Simulation summary

compound	case	functional	remark	transition level above valence band of 4H-SiC (0/-1) [eV]
interstitial O near the interface of SiO2 on 4H-SiC(11-20)	0.8 Å into the amorphous SiO2 from interface 1, bonded to 2 Si at charge +1, bonded to 2 Si at charge -2	DFT (r2SCAN)	one site in one model; one charge is only metastable; its rebonding leaves an atom further out short of a bond; the defect moves or rebonds away from this site; its depth differs with its charge; the same calculation in HSE06 missed its lab check	-0.01